Calculated properties

formula; space group; method; remark; result
TiCr2Ir3; P4/mmm; r2SCAN; the magnetic order is undecided; "maximum on-site magnetic moment 2.79 μB; net magnetization 0.13 T; modulus of the electron spin polarization P(EF) 5 %"
Mg3Zn2O5; R-3m; r2SCAN; -; "ρ_calc 4.98 g cm⁻³; decomposition energy ΔEd (compound minus competing phases) 41 meV atom⁻¹; cohesive energy per atom 4.62 eV/atom"